Computed values

RPBE//r2SCAN+rVV10 gives the reaction Cl* → Cl(g) (desorption of a radical) at a surface In atom on otherwise H-terminated InN(0001) (three out of four top-layer atoms carry H, as does an In next to the site, 1.30 nm² simulation cell) (remark: not checked against measurements) an E_desorption of 3.27 eV. r2SCAN+rVV10 predicts that an adsorbed 2-atom Re cluster on hydroxylated monoclinic-phase HfO2(-111) carrying 2.3 terminal and 2.3 bridging OH per nm² (energetically lowest form found, including reactive binding to the surface) (remark: it reacts with the surface, and a lower structure may well be missing) has a minimum Re-Re interatomic distance in the cluster of 2.22 Å, a distance to the nearest surface O atom of 1.94 Å, an overall charge state of the cluster from Bader charge analysis of 0.43 e, a net spin magnetisation of the cluster by Hirshfeld partitioning of 0.2 μB and an energy to detach the cluster from the support with its shape held frozen (positive if bound) of 4.76 eV. HISS predicts that the (C_Si–V_O) defect complex in α-quartz SiO2 [P3221, trigonal] (μ_tot(q = +1) = 1 μB, μ_tot(q = 0) = 0 μB, q = 0 in a metastable atomic configuration) (remark: one charge is never the lowest (negative U); one vibration describes it poorly; such barriers missed their lab check, and real ones can be far lower) has a Marcus-theory energy barrier to hole capture, initial charge 0 of 0.02 eV. HSE06 on r2SCAN geometries predicts that a Ga atom (bonded to 4 O; 2.89 Å from the defect) at an O vacancy holding one H (charge +1; as H on metal; the missing O was bonded to 1 In and 2 Ga; nearest metals Ga at 1.7 Å, In at 2.7 Å, Ga at 2.9 Å, Ga at 3.0 Å and Zn at 3.1 Å) in amorphous InGaZnO_x (In/Ga/Zn molar ratio 1/2/1) (remark: such values missed their lab check; a learned potential made the glass) has a quadrupole interaction constant C_Q of the ⁷¹Ga nucleus of 37.2 MHz. DD-PBE0 on HSE06 geometries gives the (Al_Si–Mg_Si) defect complex in 4H-SiC (4H polytype, charge 0, spin 3/2, on the hexagonal site of Si and the quasi-cubic site of Si, about Cs symmetry, nucleus: Si with 4 C at 1.85 to 1.89 Å, 3.84 Å from the atom with the most spin, mean of 4 alike) (remark: the isotropic part lacks core polarization) an isotropic part of the ²⁹Si hyperfine tensor of 8.51 MHz and a ²⁹Si dipolar hyperfine coupling T (A∥ = a_iso + 2T) of -0.42 MHz. HSE06 on r2SCAN geometries gives the recoil ejection of NH3 from the surface of reconstructed a-Si3N4 surface with NH2 and NH groups, further modified with 5.2 HF per nm² (kick to the intact NH3 along the outward normal, no covalent anchoring, N sitting 2.21 Å lower than the highest atom, cell area 1.16 nm², 0 K) (remark: not checked against measurements; a learned potential made the glass) a rigid separation energy of neutral NH3 from the surface (no atoms relaxed) of 0.39 eV. r2SCAN+rVV10 gives the etch step (*Ge)SiCl3 + H(g) → *Ge• + SiHCl3(g) (H• breaking the last Si-Ge back bond, from the Si side) on Ge(111) with a full layer of H, one on each top Ge atom (1.25 nm² surface cell) a ZPE(separated products) − ZPE(separated reactants) of 0.21 eV. r2SCAN + transition-state theory predicts that amorphous Ga2O3 containing an H_i defect (180-atom cell, configuration 8) (remark: a learned potential made the glass; the activation energy is too high, to judge by measurements) has a log10 of the defect diffusion coefficient in cm²/s for charge state +1 at 100 °C of -18.3, a log10 of the defect diffusion coefficient in cm²/s for charge state +1 at 200 °C of -14.7, a log10 of the defect diffusion coefficient in cm²/s for charge state +1 at 300 °C of -12.4 and a log10 of the defect diffusion coefficient in cm²/s for charge state +1 at 400 °C of -10.8. r2SCAN+rVV10 on rev-vdW-DF2 geometries gives an ordered monolayer of the amine C12H27N (R-NH2 → RNH2*, R = dodecyl) on bare (111)-oriented gold surface (coverage 3.92 molecules nm⁻², 2 per surface cell) (remark: this kind of calculation missed its lab check; such changes were mostly too negative; without the herringbone reconstruction) a ΔΦ of -2.51 eV. LDA predicts that antipolar o-Hf0.5Zr0.5O2 (Pbca) with 6.25% Lu cation substitution compensated by 1.56% vacancies on the O sublattice (coherent with the (001) plane of the polar phase at +2% biaxial strain, in its own most stable orientation, one SQS supercell (Hf15Zr15Lu2O63)) (remark: not checked against measurements) has a min(apc, bpc, cpc) of 4.902 Å, an intermediate pseudocubic lattice constant of 5.107 Å and a longest cell edge in the pseudocubic setting of 5.305 Å. r2SCAN molecular dynamics predicts that one impact of a neutral 5 eV H atom on F-bearing amorphous Al2O3, rearranged (polar angle 0°, aim 0.1 Å from highest Al, trajectory clearing F at 1.3 Å above the top by 0.84 Å and Al at the top by 0.10 Å, T_slab = 0 K, depth origin at the host's highest atom, positive downward) (remark: one trajectory, not a mean; a learned potential made the glass) has an instantaneous slab kinetic energy (t = 0.3 fs) of 0.00 eV, an instantaneous slab kinetic energy (t = 2.3 fs) of 0.00 eV, an instantaneous slab kinetic energy (t = 4.4 fs) of 0.00 eV, an instantaneous slab kinetic energy (t = 6.5 fs) of 0.01 eV, an instantaneous slab kinetic energy (t = 9.1 fs) of 0.11 eV and an instantaneous slab kinetic energy (t = 11.4 fs) of 0.31 eV. RPBE//r2SCAN+rVV10 predicts that the reaction La(CH3COO)* + Cl* + CH3COOH(g) → La(CH3COO)2* + HCl(g) at a top La atom (originally bonded to 8 Cl) on LaCl3 surface with (10-10) orientation (1.96 nm² surface cell) (remark: not checked against measurements) has a reaction energy ΔE for taking up the ligand of 0.18 eV.